DFT results

In on Si's site with added H near the interface of HfO2/SiO2 on Si0.75Ge0.25(001) strained to Si (3.0 Å into the Si0.75Ge0.25 from interface 1, the upper (001) face of Si0.75Ge0.25 against SiO2) was studied in HSE06 (remark: one site in one model; shallow levels aren't counted), where its stable charge state across the Si0.75Ge0.25 band gap equals 0.00 e.
Within HSE06, a Ge dangling bond (backed by two Si and one Ge) with added H near the interface of SiO2 on relaxed Si0.75Ge0.25(001) (1.4 Å from interface 1 on the Si0.75Ge0.25 side) (remark: one site in one model; shallow levels aren't counted; a lower structure may be missing) is found to have a stable charge state across the Si0.75Ge0.25 band gap of 0.00 e.